[RPBE//r2SCAN+rVV10] amorphous-phase GaF3, reaction Ga(HCOO)* + 2 F* → Ga vacancy + GaF2(HCOO)(g) at a top Ga atom (originally bonded to 5 F), 1.39 nm² slab cell (remark: not checked against measurements; one site of one small amorphous model): etch product desorption energy = 1.24 eV